Computed values

Within DFT-PBEsol, Ga$_{2}$Al$_{5}$Sb$_{7}$ in R3m is found to have a c$_{13}$ of 28.05 GPa, a c$_{33}$ of 103.7 GPa, a c$_{44}$ of 26.27 GPa, a ν$_{VRH}$ of 0.265 and a Vickers hardness H$_{V}$ from an empirical formula of 4.479 GPa.